{"compound": "decomposition of adsorbed Ru(CH2C(CH)CH2)(CO)3 to adsorbed Ru(CO)3 and CH2C(CH)CH2 species on the Al/Ru-terminated (110) surface of RuAl", "method": "r²SCAN+rVV10//rev-vdW-DF2", "remark": "the same calculation in rev-vdW-DF2 missed its lab check; a ligand is bound by another atom than usual; the barrier may be far too high, as the path may not begin at the reactant's lowest pose; the slab's lower magnetic state isn't used", "activation barrier from the adsorbed reactant [eV]": 0.75}
{"compound": "adsorbed SiClOCH(CH3)2 splitting into adsorbed CH3CH(CH3)O and SiCl on the C54-TiSi2(131) slab (Si/Ti-terminated, axes a < b < c)", "method": "RPBE//rev-vdW-DF2", "activation barrier from the adsorbed reactant [eV]": 0.38}
{"compound": "reaction Al(EtCp)Cl* → Al(EtCp)* + Cl* on Al-terminated NiAl(100)", "method": "r²SCAN+rVV10//rev-vdW-DF2", "remark": "the same calculation in rev-vdW-DF2 missed its lab check; an adsorbate's ring lies on the surface, and has nearly left its metal", "activation barrier from the adsorbed reactant [eV]": 0.41}
{"compound": "the reaction NH* → H* + N* on Ru(10-15) precovered with 8.9 NH per nm²", "system": "1.35 nm² cell", "method": "rev-vdW-DF2", "remark": "this method missed its lab check on clean surfaces' barriers; the layer rearranges into a higher form than its reference, and a lower one may exist", "activation barrier from the adsorbed reactant [eV]": 0.90, "reverse activation barrier from the separately adsorbed products [eV]": 0.90, "energy of the transition state less that on the clean surface, both relative to the gas [eV]": 0.73}
{"compound": "the reaction Ir(C2H4)2(Cp)* → Ir(C2H4)2* + (Cp)* on Ir(111) precovered with 5.0 O per nm²", "system": "1.61 nm² cell", "method": "RPBE//rev-vdW-DF2", "remark": "the saddle is mainly another motion than the bond's breaking; the reactant is unbound in this method, so this means little", "activation barrier from the adsorbed reactant [eV]": 1.75}
{"compound": "elementary step RhO(cod)(ads) → Rh(cod)(ads) + O(ads) on Rh(100)", "system": "cod: 1,5-cyclooctadiene", "method": "RPBE//rev-vdW-DF2", "remark": "the saddle has no imaginary mode on a rigid slab", "activation barrier from the adsorbed reactant [eV]": 0.12}
{"compound": "the reaction Ni(dmap)2* → Ni(CH3N(CH3)CH2C(CH3)O)(dmap)* + H* on Ni/Si-terminated NiSi(111) precovered with 2.6 Si per nm²", "system": "1.54 nm² cell, dmap: 1-dimethylamino-2-propoxide", "method": "RPBE//rev-vdW-DF2", "remark": "the barrier may be too high, as the path starts above the reactants' lowest state", "activation barrier from the adsorbed reactant [eV]": 0.98, "energy of the transition state relative to the gas-phase reactant [eV]": 0.68}
{"compound": "the reaction Mo(NH)(PF3)* → Mo(PF3)* + NH* on Mo/N-terminated β-Mo2N(001)", "method": "r²SCAN+rVV10//rev-vdW-DF2", "remark": "the same calculation in rev-vdW-DF2 missed its lab check; close to its periodic image, so may depend on the cell's size; only an estimate, as no saddle converged; the top lies below the separated reactants or products", "activation barrier from the adsorbed reactant [eV]": 0.30}
{"compound": "the reaction Sc(Me-amd)(Cp)* → Sc(Cp)* + Me-amd* on Sc/Si-terminated ScSi(010) (axes c < a < b)", "system": "Me-amd: N,N'-dimethylacetamidinate", "method": "RPBE//rev-vdW-DF2", "activation barrier from the adsorbed reactant [eV]": 1.54}
{"compound": "N2H4(ads) → NH2NH(ads) + H(ads) on Mo(110) at a CO precoverage of 7.1 nm⁻²", "system": "lateral cell area: 1.12 nm²", "method": "RPBE//rev-vdW-DF2", "activation barrier from the adsorbed reactant [eV]": 0.84, "reverse activation barrier from the separately adsorbed products [eV]": 1.56, "energy of the transition state less that on the clean surface, both relative to the gas [eV]": -0.05}
{"compound": "bond-breaking step Al(CH3)2ClI* → Al(CH3)ClI* + CH3* on the Al/Cu-terminated (101) slab of θ-CuAl2", "method": "optB88-vdW//rev-vdW-DF2", "remark": "the same calculation in rev-vdW-DF2 missed its lab check; an earlier saddle may be higher", "activation barrier from the adsorbed reactant [eV]": 0.73}
{"compound": "reaction Al(N(CH3)2)2* → Al(N(CH3)2)* + N(CH3)2* on Al/Cu-terminated η2-CuAl(001) (axes b < c < a)", "method": "optB88-vdW//rev-vdW-DF2", "remark": "the same calculation in rev-vdW-DF2 missed its lab check; the barrier may be too low, as DFT didn't follow the whole path", "activation barrier from the adsorbed reactant [eV]": 1.23}